In-doped 4H-SiC (P6₃mc, 3.0×10²¹ cm⁻³, 6.25% of C sites substituted), charge-neutral periodic doping, hexagonal site bonded to 4 silicon atoms, cell fixed to the undoped r2SCAN lattice, dopant site symmetry 3m, no spin-orbit interaction / LAK on r2SCAN geometries (remark: not checked against measurements; another form is close in energy, and other methods may prefer it) / calculated mean energy of the second-lowest majority-spin In p level in the gap (above the valence band edge): 3.26 eV / calculated bottom of the second-lowest majority-spin In p level in the gap (above the valence band edge): 2.98 eV / calculated top of the second-lowest majority-spin In p level in the gap (above the valence band edge): 3.66 eV / filling of the second-lowest majority-spin In p level in the gap: 0.0 % / share on In of the second-lowest majority-spin In p level in the gap: 35 %